Calculated properties

Formula & Space group & Case & Method & Remark & Result \\
\hline
intermetallic Mn3Fe3Co2Ni2 & P4mm & - & SevenNet-l3i5 (machine-learned potential) & without LO-TO splitting & highest Γ-point phonon frequency 389 cm^-1 \\
1T-PtSe2 & P-3m1 & strained +3.6% in shear between [1-100] and [11-20] & r²SCAN+D3(BJ) & - & average nearest-neighbor distance ⟨d_NN⟩ 2.500 Å; shortest Se–X distance (X in the first shell) 2.500 Å; maximum first-shell Se–neighbour separation r_max 2.529 Å \\
intermetallic NbV2Sn6 & C222 & - & r²SCAN & - & atomic volume 20.3 Å³ per atom \\
In3Ga4AlP8 (indium gallium aluminum phosphide) & Pm & strained +2.25% in shear between [100] and [010] & r²SCAN & - & harmonic mean of the directional hole effective masses 0.242 m₀; strain energy 1.120 meV per atom; τ_shear 0.709 GPa \\
HfPdAs (hafnium palladium arsenide) & P-62m & - & PBEsol & - & mean density of states in a window of roughly ±0.2 eV centred on E_F 0.587 states/eV per atom \\
FrCrS2 (francium chromium sulfide) & R-3m & - & HSE06 & - & elastic stiffness c33 112.7 GPa; elastic stiffness c44 31.24 GPa; highest spin magnetic moment among all atomic sites 3.099 μ_B; Poisson's ratio (Voigt–Reuss–Hill average) 0.232; aggregate compressional wave velocity V_P 4.195 km/s; polycrystalline transverse sound velocity 2.478 km/s \\
CrPd & P4/mmm & - & PBEsol & - & magnetic moment 0.00 μB/atom \\
CdRbCl2Br & P4/mmm & +2% [001] uniaxial strain & HSE06 & - & atomic volume 30.8 Å³ per atom \\
TiNbCu4Al2 & P4/mmm & - & r²SCAN & - & mean density of states in a window of roughly ±0.4 eV centred on E_F 0.499 states/eV per atom; spin polarisation of the electronic states near the Fermi level 3.85 %; highest spin magnetic moment among all atomic sites 0.732 μ_B \\
Ag5SnSb & P4/mmm & - & SevenNet-0 (machine-learned potential) & doubtful: it relaxed to a cell whose proportions differ from the given one's by over 8% & elastic stiffness c44 16.50 GPa; Poisson's ratio (Voigt–Reuss–Hill average) 0.407; aggregate compressional wave velocity V_P 3.171 km/s; polycrystalline transverse sound velocity 1.255 km/s; Θ_D (elastic) 152.4 K \\
C7H5NS5 & P-1 & - & r²SCAN+D3(BJ) & - & ρ 1.776 g/cm³; average nearest-neighbor distance ⟨d_NN⟩ 1.340 Å; lattice parameter a 4.000 Å; b-axis lattice constant 10.29 Å; length of lattice vector c 12.06 Å; mean first-shell distance at the S site 1.560 Å \\
Cu2Te (copper telluride) & P4/nmm & - & HSE06+D3(BJ) & - & mean density of states in a window of roughly ±0.2 eV centred on E_F 0.128 states/eV per atom \\
CuBeSe2 (copper beryllium selenide) & I-42d & -1% [110] uniaxial strain & PET-OMat-S (machine-learned potential) & - & strain energy 0.295 meV per atom; uniaxial tensile stress (negative in compression) -0.484 GPa \\
Y4SiPTe2 & Imma & - & PBEsol & - & enthalpy of formation -1.34 eV/atom \\
SrMg4O5 (strontium magnesium oxide) & C2/m & - & r²SCAN & - & shortest Sr–X distance (X in the first shell) 2.422 Å; maximum first-shell Sr–neighbour separation r_max 2.573 Å \\
Ba3As2Sb & P-62m & (10-10) biaxial strain, ε = -1.2% & r²SCAN & - & atomic volume 38.4 Å³ per atom \\